Simulation summary

Crystal	Symmetry	Case	Functional	Remark	Formation energy [eV/atom]	experiment
YSc6InN8	C2/m	-	DFT-LDA	doubtful: it includes the strain energy of another functional's geometry	-2.01	-
NbZrHf2S8	P-4m2	-	DFT (PBEsol)	-	-1.21	-
HgSbS2	R-3m	-	SevenNet-0 (machine-learned potential)	-	-0.05	-
Ca2MgH4Bi2O10	P-1	-	r2SCAN meta-GGA	doubtful: it includes the strain energy of another functional's geometry	-1.67	-
WS3	P-421m	-	PET-OMat-S (machine-learned potential)	doubtful: it includes the strain energy of another functional's geometry	-0.21	-
Al4NiPt2Co	Pm	-	r2SCAN meta-GGA	-	-0.79	-
Al5CoW2	P4/mmm	-	MACE-MPA-0 (machine-learned potential)	-	-0.10	-
YSc2N3	I4/mmm	-	DFT (PBE)	-	-1.79	-
ordered In0.5Sc0.5N	P3m1	-	PET-MAD-S 1.6 (machine-learned potential)	-	-1.02	-
SnZr2HfTe8	Cm	-	r²SCAN+D3(BJ)	-	-0.80	-
Y2Sc4O9	R3	-	r2SCAN meta-GGA	doubtful: it includes the strain energy of another functional's geometry	-3.76	-
ordered Ge1.5Si1.5N4	P-6	-	PET-OMAD-S (machine-learned potential)	-	-0.72	-
β-CuI	P63mc	-	PET-OMat-S (machine-learned potential)	doubtful: it includes the strain energy of another functional's geometry	-0.24	CuI (F-43m): formation enthalpy = -67.8 kJ/mol (298.15 K)
FeCo	R-3m	-	optB88-vdW	-	0.07	-
ordered Hf0.5Zr0.5N	P4/nmm	-	DFT-LDA	doubtful: it includes the strain energy of another functional's geometry	-2.42	-
In6As	R-3m	-	r²SCAN+SOC	doubtful: it includes the strain energy of another functional's geometry	0.05	-
Ti3VSi4	Pmmm	-	DFT (PBE)	doubtful: it includes the strain energy of another functional's geometry	-0.47	-
AlCuAg2	I-4m2	-	r²SCAN+D3(BJ)	doubtful: it includes the strain energy of another functional's geometry	-0.02	-
WHfN2	P3m1	-	DFT (PBE)	doubtful	-0.63	-
VHf2TaC2	Cm	-	PET-OMAD-S (machine-learned potential)	-	-0.59	-
YScN2	P4/mmm	-	DFT (PBE)	-	-1.74	-
Ni7FeMn6	P4/mmm	-	DFT (PBE)	-	-0.03	-
MnNbI6	P-31m	-	MACE-MPA-0 (machine-learned potential)	doubtful: it includes the strain energy of another functional's geometry	-0.61	-
NbRuO4	Cmmm	-	r2SCAN meta-GGA	doubtful: it includes the strain energy of another functional's geometry	-2.03	-
Bi3SbSe6	-	isolated sheet	PBE+D3(BJ)	-	-0.31	-
AlInO3	R3	-	SevenNet-l3i5 (machine-learned potential)	-	-2.16	-
Sn3CuAu2	P63/mcm	-	r2SCAN meta-GGA	doubtful: it includes the strain energy of another functional's geometry	-0.07	-
SnSi2	I4/mmm	-	DFT (PBEsol)	-	0.29	-
CuSrSb	P63/mmc	-	MACE-MPA-0 (machine-learned potential)	-	-0.71	-
ordered In0.5Ga0.5As	Cm	-	DFT-LDA	-	-0.25	-
ZrSiGe2	P3m1	-	PET-OMat-S (machine-learned potential)	-	-0.07	-
ordered In0.2Ga0.8P0.6As0.4	R3m	-	PET-OMAD-S (machine-learned potential)	-	-0.31	-